Calculated properties

With r2SCAN meta-GGA, we obtain for TiRu [No. 221] (on the lattice of VRu) a resistivity ρ at 300 K of 4.0 μΩ cm.